First-principles data

crystal; symmetry; system; theory; V/N [A^3/atom]
Pb3SSe2; P-3m1; +0.75% biaxial strain in the (0001) plane; PBEsol; 27.5
Cu2GaAlS4; I-4; +3% uniaxial strain along [110]; HSE06; 19.0
orthorhombic Nb4Mo3Ru; Pmmm; +1% biaxial strain in the (001) plane; PBEsol; 16.2
orthorhombic CdHg2S2Se; Cmc2_1; at 1.5 GPa; r2SCAN; 26.4
monoclinic Cs2YbBrCl3; C2/m; -; r2SCAN; 36.8
trigonal ordered Rb0.5K2.5P; P3m1; -; PBEsol+D3(BJ); 32.5
trigonal Ta2TiSiC4; P3m1; P3m1 order with 30% unlike pairs; r2SCAN; 12.9
C6H3Cl3; C2/c; -2.4% biaxial strain in the (001) plane; r2SCAN+D3(BJ); 14.1